Simulation summary

amorphous SiO₂ with 4.1×10¹⁴ OH/cm², reaction [C5H13O2Si]* + Ru(PhEt)(Et-chd) → [C5H13O2Si]Ru(PhEt)* + Et-chd (Ru(PhEt)(Et-chd) = (1-ethyl-1,4-cyclohexadiene)(ethylbenzene)ruthenium) at a full inhibitor layer of trimethoxy(propyl)silane (bound by Si(nPr)(OMe)3 + H* → SiC5H13O2* + CH4O; 2.8 per nm²), simulation cell cross-section 1.45 nm² / r2SCAN+rVV10 (remark: not checked against measurements; crowded by its periodic images; from a constrained structure, not a true saddle; one patch of a glass that a learned potential made; the constraint may raise the top; the slab has a lower form; the true top may be higher) / energy barrier with respect to the adsorbed state: 2.90 eV
Si(001)-(2×1) with no spectator adsorbates around the reaction site, reaction CH(CH3)2* → H* + C3H6(g) (β-hydride elimination; the group's β H atom goes to a surface Si atom that is two bonds from its site) at the two atoms of one dimer (Si-CH(CH3)2 and Si-H), periodic surface cell, 2.36 nm² / HSE06-D3(BJ)//r2SCAN+rVV10 (remark: not checked against measurements; a state with two lone dangling bonds may have a lower, spin-polarized form) / activation barrier: 1.96 eV / barrier for the back reaction of the adsorbed products: 0.80 eV / maximum uphill energy along the full pathway through desorption, from any state to any later one: 1.97 eV